Calculated properties

Q: What does transition-state theory on r2SCAN+rVV10 give for tris(acetylacetonato)iridium adsorbed on a full inhibitor layer of (dimethylamino)trimethylsilane (bound by SiMe3(NMe2) + H* → SiC3H9* + C2H7N; 2.8 per nm²) on amorphous SiO2 with 4.1 OH per 100 Å² of surface (1.45 nm² periodic slab model) (remark: not checked against measurements; crowded by its periodic images; one patch of a glass that a learned potential made; the slab has a lower form; with estimated vibrations)?
A: The E_a(molecular desorption, 250 °C) in the Arrhenius rate law is 0.74 eV, the log10 of the prefactor of molecular desorption in s⁻¹ at 250 °C is 18.9, the log10 of the rate constant for non-dissociative desorption in s⁻¹ at 150 °C is 10.1, the log10 of the rate constant for non-dissociative desorption in s⁻¹ at 250 °C is 11.8 and the log10 of the rate constant for non-dissociative desorption in s⁻¹ at 350 °C is 12.9.

Task: estimate the transition-state theory on HSE06-D3(BJ)//r2SCAN+rVV10 result for MoF6 adsorbed on a full inhibitor layer of acetic acid (bound by AcOH + NH2* → C2H3O2* + NH3; 4.3 per nm²), less one molecule per cell, on NH2/NH-terminated amorphous Si3N4 (4.3 NH2/nm², 4.3 NH/nm²) (1.16 nm² periodic slab model) (remark: not checked against measurements; one patch of a glass that a learned potential made; the slab has a lower form; with estimated vibrations).
Answer: E_a(molecular desorption, 400 °C) in the Arrhenius rate law 0.66 eV, log10 of the rate constant for non-dissociative desorption in s⁻¹ at 250 °C 10.8, log10 of the rate constant for non-dissociative desorption in s⁻¹ at 400 °C 12.2 and log10 of the rate constant for non-dissociative desorption in s⁻¹ at 550 °C 13.1

Task: estimate the transition-state theory on r2SCAN+rVV10 result for (cyclopentadienyl)tris(dimethylamido)hafnium adsorbed on a full inhibitor layer of methanethiol (bound by MeSH + OH* → CH3S* + H2O; 3.3 per nm²) on amorphous HfO2 with 6.7 OH per 100 Å² of surface (1.19 nm² periodic slab model) (remark: not checked against measurements; one patch of a glass that a learned potential made; with estimated vibrations).
Answer: E_a(molecular desorption, 250 °C) in the Arrhenius rate law 0.91 eV, log10 of the prefactor of molecular desorption in s⁻¹ at 250 °C 19.1, log10 of the rate constant for non-dissociative desorption in s⁻¹ at 150 °C 8.3, log10 of the rate constant for non-dissociative desorption in s⁻¹ at 250 °C 10.3 and log10 of the rate constant for non-dissociative desorption in s⁻¹ at 350 °C 11.7

Q: What does transition-state theory on r2SCAN+rVV10 give for HfCl4 adsorbed on a full inhibitor layer of methanesulfonic acid (bound by MeSO3H → CH3SO3* + ½ H2; 6.1 per nm²) on bare W(110) (1.48 nm² cell) (remark: not checked against measurements; with estimated vibrations)?
A: The E_a(molecular desorption, 250 °C) in the Arrhenius rate law is 1.04 eV, the log10 of the prefactor of molecular desorption in s⁻¹ at 250 °C is 18.3, the log10 of the rate constant for non-dissociative desorption in s⁻¹ at 150 °C is 5.9, the log10 of the rate constant for non-dissociative desorption in s⁻¹ at 250 °C is 8.3 and the log10 of the rate constant for non-dissociative desorption in s⁻¹ at 350 °C is 9.9.

Task: estimate the transition-state theory on optB88-vdW//r2SCAN+rVV10 result for (dimethylamino)trimethylsilane adsorbed on clean Ru(0001) surface (1.01 nm² periodic slab model) (remark: not checked against measurements).
Answer: E_a(molecular desorption, 250 °C) in the Arrhenius rate law 1.12 eV, log10 of the rate constant for non-dissociative desorption in s⁻¹ at 150 °C 5.3, log10 of the rate constant for non-dissociative desorption in s⁻¹ at 250 °C 7.9, log10 of the rate constant for non-dissociative desorption in s⁻¹ at 350 °C 9.6 and log10 of the rate constant for non-dissociative desorption in s⁻¹ at 450 °C 10.8

Task: estimate the transition-state theory on HSE06-D3(BJ)//r2SCAN+rVV10 result for MoO2Cl2 adsorbed on a full inhibitor layer of trichloro(propyl)silane (bound by Si(nPr)Cl3 + H* → SiC3H7Cl2* + HCl; 2.7 per nm²) on amorphous Al2O3 with 7.2 OH per 100 Å² of surface (1.11 nm² periodic slab model) (remark: not checked against measurements; one patch of a glass that a learned potential made; the slab has a lower form; with estimated vibrations).
Answer: E_a(molecular desorption, 400 °C) in the Arrhenius rate law 0.75 eV, log10 of the rate constant for non-dissociative desorption in s⁻¹ at 250 °C 9.2, log10 of the rate constant for non-dissociative desorption in s⁻¹ at 400 °C 10.8 and log10 of the rate constant for non-dissociative desorption in s⁻¹ at 550 °C 11.8